Simulation summary

CoNiSi4 (R-3m) by GGA-PBE -> volume 13 A^3/atom